DFT results

Compound; Symmetry; Case; Method; Remark; Result
gas-phase oxidative addition Ru(dmbd)(CO)2 + H2 → RuH2(dmbd)(CO)2; -; dmbd: 2,3-dimethylbutadiene; transition-state theory with Eckart tunneling on ωB97M-V//ωB97X-D3(BJ); "this method missed its lab check on rates; in ωB97M-V at 300 °C it's limited by collisions, so only an upper bound; a lower saddle may exist; overstated, as the saddle lies below the reactants; may be far slower at low pressure"; "log10 of the reaction probability per collision (100 °C, high-pressure limit) 0.0; log10 of the reaction probability per collision (200 °C, high-pressure limit) 0.0; log10 of the reaction probability per collision (300 °C, high-pressure limit) -0.1; log10 of the reaction probability per collision (400 °C, high-pressure limit) -0.4"
amorphous In-Ga-Zn oxide (In:Ga:Zn = 4:1:1); -; "In atom (bonded to 6 O; 3.98 Å from the defect) at an O vacancy (charge +2; the missing O was bonded to 3 In and 1 Zn; nearest metals In at 2.3 Å, In at 2.4 Å, In at 2.4 Å, Zn at 2.7 Å and Ga at 3.6 Å)"; r2SCAN meta-GGA; "not checked against measurements; a learned potential made the glass; includes a lasting rearrangement of the glass; without the cell's charged background, about 0.2 eV higher per unit of positive charge; with the core hole its sign may differ"; "initial-state In 1s binding-energy shift (relative to its element's mean in the defect-free film) -0.03 eV; initial-state In 1s binding-energy shift (relative to the same atom without the defect) 0.09 eV"
amorphous In-Ga-Zn-O (In:Ga:Zn = 2:2:1); -; "O atom (bonded to 2 In and 1 Ga; 2.53 Å from the defect) at interstitial H (charge +1; as a hydroxyl; nearest metals Ga at 2.4 Å, In at 2.5 Å, Ga at 2.5 Å, Zn at 2.6 Å and Ga at 2.9 Å)"; LAK on r²SCAN geometries; "such values missed their lab check; a learned potential made the glass"; quadrupole coupling C_Q of ¹⁷O 5.37 MHz
Ca + Hf system (two neutral atoms in free space); -; lowest electronic state found, interaction energy divided by the bare nuclear Coulomb repulsion; scalar-relativistic r²SCAN; "not checked against measurements; lacks spin-orbit coupling, which matters here"; screening function (2.8 Å apart) -8.63e-05
fluorine incorporated in place of oxygen in an amorphous oxide of In, Ga and Zn in the atomic ratio 2:3:1; -; O site originally coordinated by three In at 2.05, 2.08 and 2.11 Å, Fermi level at the CBM, relative to ½F₂ and ½O₂; HISS; "a learned potential made the glass; not checked against measurements; one site in one model; the ion has left its site, so it's more like an interstitial near a neutral vacancy"; formation energy (charge -1) 0.19 eV
Al-doped tetragonal (P42/nmc) Hf₀.₅Zr₀.₅O₂ with Al on 6.25% of cation sites and compensating vacancies on 1.56% of O sites; -; epitaxially strained to the (111) plane of the polar phase at +2% biaxial strain, in its own lowest-energy orientation, single Hf₁₅Zr₁₅Al₂O₆₃ SQS; r²SCAN+rVV10; the tetragonal cell is distorted, and is tetragonal only on average; "density 7.900 g/cm³; effective polar phonon frequency 216 cm-1"
surface reaction SiHCH₂CHCH₂(a) → CH₂CHCH₂(a) + SiH(a) on Si-terminated MnP-structured RhSi(011) (axes b < a < c); -; -; RPBE//rev-vdW-DF2; not checked against measurements; reaction energy (each species adsorbed separately) 0.07 eV
the gas-phase dissociative ionization e⁻ + Mg(tBu)Cl → MgCl + tBu⁺ + 2 e⁻; -; -; r²SCAN-D4//ωB97X-D3(BJ); not checked against measurements; thermochemical threshold energy at 0 K 8.46 eV
rock salt hafnium mononitride; -; -; r2SCAN meta-GGA; not checked against measurements; "share of the Fermi surface area (open sheets) 93 %; share of the Fermi surface area (closed electron pockets) 7 %"
surface reaction CH₃O* → HCHO* + H* on the Si-terminated PtSi(011) surface (axes b < a < c); -; -; harmonic transition-state theory on r²SCAN+rVV10//rev-vdW-DF2; the same calculation in rev-vdW-DF2 missed its lab check on barriers; "log10 of the forward rate constant in s⁻¹ (200 °C) -1.5; log10 of the forward rate constant in s⁻¹ (300 °C) 0.9; log10 of the forward rate constant in s⁻¹ (400 °C) 2.6; log10 of the backward rate constant in s⁻¹ (300 °C, per site at unit coverages) 1.5"
amorphous Ga2O3; -; "O atom (bonded to 3 Ga; 2.99 Å from the defect) at an O vacancy holding one H (charge -1; as H on metal; the missing O was bonded to 3 Ga; nearest metals Ga at 1.5 Å, Ga at 1.7 Å, Ga at 2.2 Å, Ga at 2.9 Å and Ga at 3.4 Å)"; HSE06 on r²SCAN geometries; "such values missed their lab check; a learned potential made the glass; metals trap two of the electrons, and in HSE06 such forms are almost never as stable as charge +1; includes a lasting rearrangement of the glass"; quadrupole coupling C_Q of ¹⁷O 3.53 MHz
Pt₃Ga; No. 127; crystal structure from r2SCAN; LAK; -; "product ρλ of resistivity and mean free path (constant mean free path, along a) 13.2 ×10⁻¹⁶ Ω m²; product ρλ of resistivity and mean free path (constant mean free path, along c) 19.5 ×10⁻¹⁶ Ω m²; product ρλ of resistivity and mean free path (constant mean free path, from the conductivity's mean over directions) 14.8 ×10⁻¹⁶ Ω m²"
InGaZnO₄ in the amorphous state; -; "O atom (bonded to 2 Ga and 1 Zn; 3.14 Å from the defect) at an O vacancy (charge 0; the missing O was bonded to 1 Ga and 3 Zn; nearest metals Zn at 1.7 Å, Zn at 1.8 Å, Ga at 1.8 Å, Zn at 2.6 Å and In at 3.4 Å)"; r2SCAN meta-GGA; "such values missed their lab check; a learned potential made the glass"; "quadrupole coupling C_Q of ¹⁷O 4.40 MHz; field-gradient asymmetry η 0.76"
gas-phase ion-pair formation e⁻ + ZrCl3(SMe) → ZrCl2(SMe)⁺ + Cl⁻ + e⁻; -; -; r²SCAN-D4//ωB97X-D3(BJ); not checked against measurements; thermochemical threshold energy at 0 K 8.62 eV
ordered Hf₀.₅Zr₀.₅O₂; No. 7; complex formed by a vacancy on the oxygen sublattice and hydrogen in an interstitial position, polar orthorhombic phase, Hf and Zr in alternate (001) planes, charge -2, spin 1/2, on the O site with 1 Hf and 2 Zr at a mean 2.11 Å, about C1 symmetry, nucleus: Zr with 1 H at 1.99 Å and 6 O at 2.12 to 2.48 Å, with the most spin; HSE06 hybrid DFT; "hardly checked against measurements for such a metal; much of the isotropic part may be the PAW potential's error; the isotropic part is numerically unsure by about 3 MHz; the orbital term is left out, and may be large; the isotropic part lacks core polarization"; "principal ⁹¹Zr hyperfine value (smallest in size) -35.2 MHz; principal ⁹¹Zr hyperfine value (middle in size) -49.1 MHz; principal ⁹¹Zr hyperfine value (largest in size) -82.8 MHz"
beta-trisilicon tetranitride; -; complex formed by a boron dopant on a silicon site and a carbon dopant on a nitrogen site, charge +1, spin 1/2, on the N site with 3 Si at a mean 1.73 Å, about C1 symmetry, nucleus: C with 1 N at 1.54 Å and 2 Si at 1.88 Å, part of the defect and with the most spin; r²SCAN on HSE06 geometries; in a test radical the isotropic part was over 25% off the all-electron value; "isotropic ¹³C hyperfine coupling a 199 MHz; axial ¹³C hyperfine coupling b (A∥ = a + 2b) 73.2 MHz"
clean W(110); -; "reaction Ru(tmm)(CO)3 → Ru(tmm)(CO)2* + CO* (Ru(tmm)(CO)3 = tricarbonyl(trimethylenemethane)ruthenium) at a full inhibitor layer of 3-hexyne (bound by hexyne → C6H9* + ½ H2; 3.4 per nm²), slab cell with a surface area of 1.48 nm²"; rev-vdW-DF2//r²SCAN+rVV10; not checked against measurements; reaction energy (from the separated reactants to the adsorbed products) 0.11 eV
surface reaction cyclo[CH₂CH₂CH₂CH₂CH](ads) → cyclo[CH₂CH₂CH₂CHCH](ads) + H(ads) on Mo(321); -; -; optB88-vdW//rev-vdW-DF2; the same calculation in rev-vdW-DF2 missed its lab check; activation barrier from the adsorbed reactant 0.18 eV
gaseous IrF3(OH); -; name: trifluoro(hydroxo)iridium; B2GP-PLYP-D3(BJ)//ωB97X-D3(BJ); "not checked against measurements; a ground state's spin is unsure"; adiabatic ionization energy 11.09 eV
hexagonal gallium(III) nitride; -; phosphorus dopant on a nitrogen site, 0 charge state, C_3v configuration; PBEsol at r²SCAN's lattice; -; mean distance from P to 4 Ga neighbours (for the defect's P) 2.203 Å
Cu (fcc) sigma-3 (111)[11̄0] symmetric tilt grain boundary containing N; -; 1 solute atom per 0.66 nm²; RPBE; only its sign in r2SCAN was checked against measurements; Rice-Wang change in the work of separation per solute atom (negative if embrittling) (solute at its most stable site on either fracture surface) -0.63 eV
amorphous In-Ga-Zn oxide (In:Ga:Zn = 2:1:3); -; "H atom (neighbours Ga at 1.68 Å (which has 3 O), Zn at 2.01 Å (3 O); nearest O at 2.77 and 2.88 Å) at an O vacancy holding one H (charge +1; as H on metal; the missing O was bonded to 1 In, 1 Ga and 2 Zn; nearest metals Ga at 1.8 Å, Zn at 2.0 Å, Zn at 2.4 Å, In at 2.6 Å and Zn at 3.5 Å)"; r2SCAN meta-GGA; "such values missed their lab check, which had only other elements; a learned potential made the glass"; "quadrupole coupling C_Q of ²H 0.051 MHz; field-gradient asymmetry η 0.14"
isolated Au atom on defective free-standing ML 1T-HfSe₂ (one V_Se, upper Se sublayer); -; at its adsorption site for approach from above, sheet supercell of 47 atoms; HSE06+rVV10 on r²SCAN+rVV10 geometries; the spin state depends on the k-mesh; "highest filled level relative to the vacuum (on the atom's side) -5.00 eV; lowest empty level relative to the vacuum (on the atom's side) -4.71 eV"
the aqueous oxidation of the Ge-S bond of GeH2(OH)-SGeH3 (a cluster model of GeS2) by H2O2; -; 3 further explicit waters, etchant at 1 mol/L, multistep oxidation; ωB97M-V/SMD//B3LYP-D4; "this method missed its lab check; leaves out a competing branch in which the oxidant splits; B3LYP-D4 and ωB97M-V disagree, so the saddle may be misplaced; probably too high, as this functional overestimates saddles with a long O-O bond"; "gas-phase electronic part of the Gibbs energy barrier at 25 °C 50.4 kJ/mol; continuum solvation part of the Gibbs energy barrier at 25 °C 62.1 kJ/mol; zero-point part of the Gibbs energy barrier at 25 °C -2.1 kJ/mol; thermal enthalpy part of the Gibbs energy barrier at 25 °C -0.5 kJ/mol; entropic (-TΔS) part of the Gibbs energy barrier at 25 °C 55.2 kJ/mol"